Crystal, Symmetry, Theory, Result
Na2PdSe2, "Cmc2_1, #36", r²SCAN, second-order elastic constant C44 17.7 GPa; second-order elastic constant C55 8.0 GPa; second-order elastic constant C66 12.9 GPa
AmPt, "Cmcm, #63", r²SCAN, N(EF) including spin-orbit coupling 1.54 per eV per atom
ordered RbI0.625Br0.375, "R-3m, #166", r2SCAN+rVV10, formation energy from the elements -1.80 eV per atom
Ta2NbWCo2, "Fmm2, #42", r²SCAN, bulk modulus 249 GPa
SrCuAl3, I4mm, r²SCAN, occupation n_3d per Cu atom 9.7; Cu 3d-band center vs. EF (occupied states) -3.39 eV; occupation n_3p per Al atom 2.4; Al 3p-band center vs. EF (occupied states) -2.68 eV
Y3Cu4Si4, "Immm, #71", r²SCAN, mean atomic volume 17.3 Å³ per atom
ordered EuCd0.5Zn0.5, "P4/mmm, #123", r²SCAN, optical absorption per unit volume of a small spherical particle in water between 400 and 700 nm 24 μm²/μm³; optical absorption per unit volume of a small spherical particle in water between 700 and 1350 nm 6.9 μm²/μm³
Ti6C2ON3, "C2/m, #12", r²SCAN, occupation n_2p per N atom 4.2; N 2p-band center vs. EF (occupied states) -5.34 eV